First-principles data

| crystal | symmetry | case | functional | computed band gap [eV] |
|---|---|---|---|---|
| HfSi₃O₈ | No. 3 | +0.75% biaxial strain in the (001) plane | LDA | 4.50 |
| Pb₃ZrTi₂O₉ | No. 25 | +2% biaxial strain in the (001) plane, other dimensions held | HSEsol | 3.35 |